Within ωB97M-V//r2SCAN+rVV10, the reaction O-H* + HfCp(OMe)3 → O-Hf(C5H5)(OMe)2* + MeOH (HfCp(OMe)3 = (cyclopentadienyl)trimethoxohafnium) at a full inhibitor layer of (dimethylamino)trimethylsilane (bound by SiMe3(NMe2) + H* → SiC3H9* + C2H7N; 2.8 per nm²), less one molecule per cell, on amorphous SiO2 with 4.1 OH per nm² (1.45 nm² cell) (remark: not checked against measurements; one patch of a glass that a learned potential made; the slab has a lower form) is found to have a saddle-point energy relative to the isolated reactants of -0.73 eV, an activation energy from the adsorbed state of 0.12 eV, a change in transition-state energy due to the inhibitor (inhibited − uninhibited, most favorable site on each) of 0.35 eV, a ΔE$_{rxn}$ (separated reactants → adsorbed products) of -1.38 eV and a ΔE, separated reactants → separated products of -0.72 eV.
A C atom (in C4CrO4; bonded to O and Cr; one of 3 alike) of reacted Cr(CO)6 (split into C4CrO4 (on Ir) and 2 × CO (on Ir)) on adsorbate-free Ir(111) (coverage 0.98 × 10¹⁴ cm⁻²) was studied in PBEsol ΔSCF on r2SCAN+rVV10 geometries (remark: its lab check passed, but had no case like this; other products may be lower), where its binding energy of the C 1s photoemission line (zero at the Fermi level, calibrated using one measured line) equals 285.36 eV.
Within RPBE, a single Mo atom adsorbed on the Ru(0001) surface at 1/4 ML C coverage (remark: not checked against measurements; the added element's arrangement is assumed) is found to have a surface migration energy by the hopping mechanism, easiest direction of 0.527 eV.
The four-layer hexagonal inclusion on (111) in cubic ZnS (zinc sulfide) (F-43m) (both interfaces combined, period 50 Å) was studied in r²SCAN (remark: not checked against measurements; a shift away from the gap comes only from the repetition), where its calculated decrease in band gap equals -0.010 eV, its ΔE$_{VBM}$ (E$_{VBM}$ minus that of the perfect crystal) equals 0.008 eV and its CBM shift relative to the perfect crystal equals 0.018 eV.
Within GGA-PBEsol, Sr/Mo co-substituted Pca2₁ ZrO$_{2}$ (Sr on 6.25% of cation sites, Mo on 6.25% of cation sites) (zero stress, single Zr$_{28}$Sr$_{2}$Mo$_{2}$O$_{64}$ SQS, single domain, axis 1 ∥ long axis, axis 3 ∥ P (fluorite reference)) (remark: not checked against measurements) is found to have a piezoelectric tensor element e31 of -2.67 C m⁻², a piezoelectric tensor element e32 of -2.28 C m⁻², a piezoelectric tensor element e15 of -0.32 C m⁻² and a piezoelectric tensor element e24 of 0.89 C m⁻².
An In atom (with a share of the trapped electrons; neighbours O at 2.21, 2.22, 2.24, 2.40 and 2.46 Å; nearest metal Zn at 3.02 Å; 2.93 Å from the defect) at interstitial H (charge -1; as a hydroxyl; nearest metals In at 2.6 Å, Zn at 2.6 Å, In at 2.6 Å, Zn at 2.7 Å and In at 2.9 Å) in amorphous In-Zn mixed oxide with a molar In-to-Zn ratio of 1:1 was studied in r²SCAN (remark: not checked against measurements; a learned potential made the glass; it may ionize in a larger cell; metals trap two of the electrons, and in HSE06 such forms are almost never as stable as charge +1; without the cell's charged background, about 0.2 eV higher per unit of positive charge; with the core hole its sign may differ), where its initial-state contribution to the In 1s binding energy shift from the average over In atoms in the defect-free film equals 0.47 eV and its In 1s BE shift (initial state only, same atom, defective minus pristine) equals 0.34 eV.
Within RPBE, a Si dangling bond (backed by two Si and one Ge, a model of the Pb1 centre) near the interface of SiO$_{2}$ on pseudomorphic Si$_{0.75}$Ge$_{0.25}$(001) with the in-plane lattice constant of Si (1.0 Å into the Si0.75Ge0.25 from interface 1, total charge 0, reaction: Si• + HCl → Si-Cl + H) (remark: one path at one site in one model; a route with other bond changes is lower; not checked against measurements) is found to have an apparent reaction barrier measured from the isolated neutral dangling bond and gaseous HCl of 2.41 eV.
Chemical (antisite) disorder in monoclinic AlCu (C2/m) (degree of long-range order η = 0.00, 1 for perfect order, 0 for a random alloy) was studied in r2SCAN on PBEsol geometries (remark: the lattice partly rebuilt itself on relaxing; a cell changed shape, which a film might not allow; not fully relaxed), where its density of states at the Fermi level equals 0.25 states/(eV atom) and its E − E$_{perfect}$ per atom equals 0.133 eV per atom.
the gas-phase dissociative ionization e⁻ + Sc(MeCp)3 → Sc(MeCp)2⁺ + MeCp + 2 e⁻ was studied in PBE0-D3(BJ)//ωB97X-D3(BJ) (remark: not checked against measurements), where its E$_{th}$ (thermochemical, 0 K) equals 7.85 eV.
A Ga atom (in C4H10Ga; bonded to 2 C, and to 4 W of the surface) of reacted GaEt3 (split into C4H10Ga (on W) and C2H5 (on W)) on adsorbate-free W(110) (coverage 0.88 × 10¹⁴ cm⁻²) was studied in r2SCAN on r2SCAN+rVV10 geometries (remark: other products may be lower), where its Bader charge on Ga in the ground state equals 0.49 e, its net Bader charge of the core-ionized gallium atom, core-hole charge included equals 0.39 e and its Bader electrons gained by the adsorbate upon core-hole creation (overestimates the charge transfer) equals 1.02.
Within rev-vdW-DF2//r2SCAN+rVV10, an amorphous HfO$_{2}$ surface with a starting OH density of 6.7 nm⁻², of which 1.7 nm⁻² has been replaced by chlorine (1.20 nm² surface cell) (remark: a rebuilt layer, which a real surface needn't reach; one patch of a glass that a learned potential made) is found to have a vacuum level shift relative to the unmodified surface, referenced to the electrostatic potential deep in the slab of 0.56 eV.
Within HSE06 on r2SCAN geometries, an O atom (bonded to 3 Ga at 1.88 to 1.91 Å) in amorphous In-Ga mixed oxide with a molar In-to-Ga ratio of 1:5 (quenched structure 2, no defects) (remark: such values missed their lab check; a learned potential made the glass) is found to have a C_Q(¹⁷O) of 6.67 MHz.
Within scalar-relativistic r2SCAN, an isolated system of one neutral hydrogen atom and one neutral platinum atom (lowest unrestricted SCF solution located) is found to have a 2M_S at R = 0.07 Å of 1, a 2M_S at R = 0.1 Å of 1, a 2M_S at R = 0.125 Å of 1, a 2M_S at R = 0.15 Å of 1, a 2M_S at R = 0.2 Å of 1 and a 2M_S at R = 0.25 Å of 1.
The reaction O-H* + MoCl5 → O-MoCl4* + HCl at a full inhibitor layer of benzenethiol (bound by PhSH + OH* → C6H5S* + H2O; 2.7 per nm²) on a-Al$_{2}$O$_{3}$ with an OH site density of 7.2 sites/nm² (1.11 nm² supercell) was studied in optB88-vdW//r2SCAN+rVV10 (remark: not checked against measurements; from a constrained structure, not a true saddle; one patch of a glass that a learned potential made; the slab has a lower form), where its saddle-point energy relative to the isolated reactants equals -0.08 eV, its activation energy from the adsorbed state equals 1.71 eV and its change in transition-state energy due to the inhibitor (inhibited − uninhibited, most favorable site on each) equals 1.15 eV.
Co on Si's site in GeSi3 (P-4m2) (an ordered alloy, on the 1c site with 4 Si neighbours at a mean 2.36 Å) was studied in DD-RSH-CAM, where its shortest Co–Si bond length, q = -2 equals 2.39 Å and its Co off-site displacement, q = -2 equals 0.00 Å.
Within ωB97X-D3(BJ), gaseous TiF2(OH) (name: difluoro(hydroxo)titanium) is found to have a zero-point energy of 0.445 eV, a lowest harmonic frequency of 107 cm-1 and a highest vibrational frequency in the harmonic approximation of 4002 cm-1.
O_i in a-In-Ga-Zn-O (In:Ga:Zn = 1:3:6) (at a site where it rests at charge 0 as a peroxide ion, with O bonded to Ga at 1.95 Å, Zn at 2.00 Å, Zn at 2.23 Å, and O bonded to In at 2.31 Å, In at 2.36 Å) was studied in HSE06 (relaxed in HSE06) (remark: a learned potential made the glass; not checked against measurements, and a related check on crystals missed; the RPA puts such levels lower in energy; one site in one model; includes a lasting rearrangement of the glass), where its E$_{CBM}$ - E(0/2-) equals 1.22 eV.
the unimolecular decomposition of the free InHBr cation to Br + InH⁺ was studied in ωB97M-V//ωB97X-D3(BJ) (remark: not checked against measurements), where its ΔE$_{diss}$(0 K) equals 2.93 eV.
Within r2SCAN+rVV10, the reaction Si-CH3 + CH3OH → Si-OCH3 + CH4 of one molecule with one Si-CH3 bond in a-SiCN:H with 39 at.% H (modeled as Si$_{36}$N$_{22}$C$_{28}$H$_{54}$) (in the TS for one 1.86 Å bond picked for low TS energy, with 2 N and 2 C on the attacked Si and 3 H and 1 Si on the leaving C, whose other bonds make 110°, 111° and 112° with the reacting bond) (remark: the glass is a bond-switching model) is found to have a Bader charge on Si at the site of attack of 2.99 e, a net atomic charge of the leaving C from Bader analysis of -0.58 e, a Bader charge of the oxygen from the molecule of -1.31 e and a Bader effective charge of the H atom that undergoes transfer of 0.55 e.
Cleavage fracture on a (0001) plane decorated with In_Co substitutional defects in hexagonal Co (cobalt) (P6$_{3}$/mmc) (In areal density 4.78 nm⁻², i.e. 1 per 4 in-plane primitive cells, uncharged cell, interlayer spacing 1.98 Å at the cut) was studied in RPBE on rescaled PBEsol geometries (remark: the same calculation in PBEsol missed its lab check), where its change in relaxed cleavage energy per indium atom (energy of segregation from the crystal to the cleaved surface, negative means embrittlement) equals -2.18 eV and its relative change in relaxed work of separation with respect to the pure crystal equals -42.0 %.
Within B2GP-PLYP-D3(BJ)//ωB97X-D3(BJ), the gas-phase dissociative electron attachment e⁻ + SiEt2Cl → SiEt2⁻ + Cl (remark: not checked against measurements) is found to have an E$_{th}$ (thermochemical, 0 K) of 3.32 eV.
the elementary step Ta(N(CH$_{3}$)$_{2}$)(NH$_{2}$)* → Ta(NH$_{2}$)* + N(CH$_{3}$)$_{2}$* over ε-TaN(10-11) with N termination was studied in optB88-vdW//rev-vdW-DF2 (remark: the same calculation in rev-vdW-DF2 missed its lab check), where its activation energy from the adsorbed reactant equals 1.13 eV.
A free-standing 1.82 nm thick (111) film of IrAl (Pm-3m) (21 atomic layers, both faces Al-terminated) was studied in r²SCAN, where its density of states at the Fermi level equals 0.198 states/(eV atom).
Within ωB97M-V/SMD//B3LYP-D4, the second transition state in the aqueous cleavage of the Si-H bond of Si(AsH2)(SiH3)(OH)-H (a cluster model of silicon with arsenic) by water (3 further explicit waters, in pure water, associative path; at this point: Si-H breaks and H transfer) is found to have a bond order (Wiberg) of the Si–H linkage to the departing fragment of 0.39, an IAO charge on the central Si atom of 1.07 e and a partial charge on the leaving hydrogen from intrinsic atomic orbital analysis of -0.30 e.